Simulation summary

## amorphous Si36N22C28H54 (SiCN:H, [H] = 39 at.%), reaction Si-CH3 + H2S → Si-SH + CH4 of one molecule with one Si-CH3 bond, one typical scissile bond of 1.85 Å, first coordination shell of the attacked Si: 1 H, 2 N, 1 C, of the leaving C: 3 H, 1 Si at 110°, 111° and 111° from the bond
r2SCAN+rVV10 results
remark: barely checked against measurements; the glass is a bond-switching model; probably about 0.2 eV too low, to judge by coupled cluster on molecules
reaction barrier measured from the free molecule and the empty glass: 2.05 eV
activation energy E_a from the lowest-energy pre-reaction state at the bond: 2.52 eV

## amorphous Al2O3 with 7.2 OH/nm², reaction O-[C3H7Cl2Si]* + MoCl5 → O-MoCl4* + [C3H7Cl2Si]Cl at a full inhibitor layer of trichloro(propyl)silane (bound by Si(nPr)Cl3 + H* → SiC3H7Cl2* + HCl; 2.7 per nm²), less one molecule per cell,, 1.11 nm² surface unit cell, gas-phase pressure of 10 Pa
transition-state theory on HSE06-D3(BJ)//r2SCAN+rVV10 results
remark: not checked against measurements; an unconfirmed saddle; one patch of a glass that a learned potential made; the slab has a lower form; with estimated vibrations
log10 of the rate constant from the adsorbed state in s⁻¹ at 400 °C: 0.2

## a-InGaZnO4 at a low density of 4.75 g/cm³, O atom (bonded to 2 In and 1 Ga; 2.79 Å from the defect) at an O vacancy holding two H (charge 0; as two H on metals; the missing O was bonded to 2 In and 1 Zn; nearest metals In at 2.1 Å, In at 2.5 Å, Zn at 2.5 Å, Zn at 2.6 Å and Zn at 3.7 Å)
LAK on r2SCAN geometries results
remark: such values missed their lab check; a learned potential made the glass
C_Q(¹⁷O): 5.37 MHz

## the gas-phase ion-pair formation e⁻ + GaH2(OEt) → GaH(OEt)⁺ + H⁻ + e⁻
ωB97M-V//ωB97X-D3(BJ) results
remark: not checked against measurements
thermodynamic threshold energy at 0 K: 9.48 eV

## bcc W(110) / L12 Al3Sc(111) junction, listed bottom to top, 12:3 surface-cell match, strain ≤ 2.6%, close-packed rows parallel
DFT (r2SCAN) results
remark: this method missed its lab check; an idealized interface
W_ad (Al3Sc on W): 4.06 J/m2

## Br + Re system (two neutral atoms in free space), lowest electronic state found, relative to the separated-atom limit
scalar-relativistic MP2 results
remark: not checked against measurements; lacks spin-orbit coupling, which matters here; less sure, as one determinant describes the pair poorly
potential energy of interaction with the atoms 2.2 Å apart: -2.139 eV

## clean NiSi(010) (Pnma setting, b the shortest axis), W atom (bonded to 6 F, and to Si of the surface) of intact adsorbed WF6, adsorption density 0.89 nm⁻²
PBEsol ΔSCF on r2SCAN+rVV10 geometries results
remark: not checked against measurements; the thin slab distorts; the surface is metastable, as it has a lower form; partly dissociated, with a bond stretched by over 18%; at best metastable, as a reacted form is lower; less sure for a transition metal in a compound
ΔBE(W 4f7/2) vs. W bonded to 6 F in gas-phase WF6, after adding the work function Φ of the adsorbate-free surface: -6.63 eV

## NH(ads) layer on ScSi(010) (Sc/Si-term., c < a < b), cell cross-section 1.16 nm^2
r2SCAN+rVV10//rev-vdW-DF2 results
remark: not checked against measurements; lies above a mixture of thinner and denser layers in rev-vdW-DF2
average formation energy per adsorbed species at 6.9 per square nanometre, relative to NH3 and H2 in the gas phase: -0.59 eV
average formation energy per adsorbed species at 12.0 per square nanometre, relative to NH3 and H2 in the gas phase: -0.52 eV